First-principles data

compound, symmetry, functional, result
orthorhombic ScSb3S6, "Cmc21, No. 36", "PET-MAD, harmonic, on a structure that the potential relaxed and DFT didn't", "lowest zone-center optical phonon frequency (MLIP, imaginary shown as negative) 26 cm⁻¹; MLIP highest zone-center phonon frequency without the non-analytical correction 341 cm⁻¹; lowest vibrational wavenumber among modes that double the unit cell (machine-learned force field, negative when imaginary) -23 cm⁻¹; largest imaginary phonon frequency from a machine-learning potential (given as negative, 0 if none) -23 cm⁻¹; phonon ω_max (MLIP) 354 cm⁻¹"
monoclinic Ca3NbO5, "P21/c, No. 14", r2SCAN, volume 13.1 Å³ per atom